Formula & Space group & System & Method & Work function [eV] \\
\hline
Cs$_{3}$In$_{2}$Sb$_{2}$ & Immm & (110) face & r2SCAN+rVV10 & 2.53 \\
Nb8Ru & Fmmm & (131) surface & r2SCAN+rVV10 & 4.07 \\
Ta$_{3}$Ni$_{7}$ & P$\bar{1}$ & (10$\bar{1}$) face, no spin & r2SCAN+rVV10 & 4.74 \\
NiAs-type TiSb & P63/mmc & (10-10) surface & r2SCAN+rVV10 & 4.64 \\
Ni3Sn-type La$_{3}$Al & - & (10$\bar{1}$0) face & r²SCAN & 2.80 \\
Y₂AuTe(010) surface & Cmcm, No. 63 & - & r2SCAN+rVV10 & 3.49 \\
LaIrCu & Imma & (013) face & r²SCAN & 2.86 \\
Zr$_{10}$In$_{3}$Bi$_{3}$ & P$\bar{6}$2m & (10$\bar{1}$0) face & r2SCAN+rVV10 & 4.20 \\
SrPd$_{4}$As$_{2}$ & P4$_{2}$/mnm & (100) face & r²SCAN & 2.96 \\
NbNi3 & Pmmn & (001) surface, no spin & r²SCAN & 4.84 \\
Hf$_{3}$InO & Cmcm & (102) face & r²SCAN & 4.05 \\
YGa3 & Pm-3m & (111) surface & r²SCAN & 3.99 \\